DFT results

Compound & Symmetry & Case & Method & Remark & Result \\
\hline
orthorhombic nickel digermanide (NiGe2) & Pnnm & - & SevenNet-0 (machine-learned potential) & - & Debye temperature from elastic constants 236.9 K \\
In5AlP4As2 & P3m1 & +0.8% biaxial strain in the (0001) plane & DFT (PBEsol) & - & lowest zone-centre optic mode frequency (negative when imaginary) 31.57 cm⁻¹ \\
orthorhombic ordered HfSi0.5Ge0.5 & Amm2 & - & hybrid DFT (HSE06) & doubtful: it includes the strain energy of another functional's geometry & formation energy per atom -0.8 eV atom⁻¹ \\
rhombohedral ordered Ta0.6Nb0.4 & R-3m & - & DFT (r2SCAN) & without LO-TO splitting & maximum zone-center phonon frequency (no LO-TO splitting) 185 cm⁻¹ \\
tetragonal TaW4 & I4/mmm & - & rev-vdW-DF2 & - & volume 16 Å^3/atom \\
Cd3Sn2S3Se2 & R3m & at 2 GPa & DFT (PBEsol) & doubtful: differences from other cells or methods may come from unequal k-meshes, smearings or other settings; without LO-TO splitting & maximum zone-center phonon frequency (no LO-TO splitting) 243 cm⁻¹ \\
monoclinic In2AlGaN3As & Cm & - & PET-MAD-S 1.6 (machine-learned potential) & - & lowest zone-centre optic mode frequency (negative when imaginary) 66.29 cm⁻¹ \\
tetragonal Ga2AlP2As & I-4m2 & - & DFT (r2SCAN) & - & formation energy per atom -0.6 eV atom⁻¹ \\
monoclinic SbScSe2Te & Cm & - & r2SCAN+D3(BJ) & - & formation energy per atom -1.0 eV atom⁻¹ \\
RhAl5 & P4/mmm & - & DFT (PBEsol) & - & D(E) averaged from about 0.2 eV below to about 0.2 eV above EF 0.357 states/eV per atom; orientationally averaged unscreened plasma frequency 7.165 eV; ωp ∥ c 6.316 eV; product of resistivity and electron mean free path, averaged over directions 9.363 10⁻¹⁶ Ω m²; in-plane ρλ product 8.571 10⁻¹⁶ Ω m²; ρλ figure of merit for c-axis transport 11.48 10⁻¹⁶ Ω m² \\
tetragonal CaSnTe2 & P4/mmm & - & DFT (PBEsol) & - & C33 115.2 GPa; C44 12.74 GPa; Poisson's ratio from the Hill-averaged bulk and shear moduli 0.265; longitudinal sound speed in the polycrystalline material 3.749 km s⁻¹; transverse sound velocity vt of the polycrystalline aggregate 2.121 km s⁻¹; Debye temperature from elastic constants 222.9 K \\
tetragonal In2Ga2BSb5 & I-4m2 & - & MACE-MPA-0 (machine-learned potential) & - & formation energy per atom 0.1 eV atom⁻¹ \\
cubic MgZrIrRh & F-43m & at the lattice parameters of MgTiIrRh & SevenNet-l3i5 (machine-learned potential) & - & lowest zone-centre optic mode frequency (negative when imaginary) 147.8 cm⁻¹ \\
orthorhombic ordered Mg0.5Zn0.5S & Pmc2_1 & - & CHGNet 0.3.0 (machine-learned potential) & - & volume 22 Å^3/atom \\
orthorhombic BaTl2Te4 & Cccm & - & rev-vdW-DF2 & - & volume 39 Å^3/atom \\
Ba3SrCo2Pd2N2 & Fmmm & - & DFT-LDA & doubtful: it includes the strain energy of another functional's geometry & E_mix (ref. Sr2CoPdN and Ba2CoPdN, both P4/mmm) 9.008 meV per atom \\